Computed values

When Sr2LaPaP4 (P2/m) is calculated with r²SCAN+rVV10 shifted to the HSE06 gap, the theoretical E_onset − E_g is 0.28 eV, the lowest photon energy with direct absorption coefficient α_dir ≥ 10 μm⁻¹ is 1.52 eV, the absorption coefficient at 589 nm from direct transitions is 33 per μm and the limiting efficiency of a 0.5-micrometre-thick solar cell based on the direct absorption spectrum is 19.5 %. When Sr6P2NCl3 (C2/m, No. 12) is calculated with r²SCAN+rVV10 shifted to the HSE06 gap, the theoretical E_onset − E_g is 0.18 eV, the lowest photon energy with direct absorption coefficient α_dir ≥ 10 μm⁻¹ is 2.81 eV, the absorption coefficient at 589 nm from direct transitions is 0.00 per μm and the limiting efficiency of a 0.5-micrometre-thick solar cell based on the direct absorption spectrum is 12.1 %.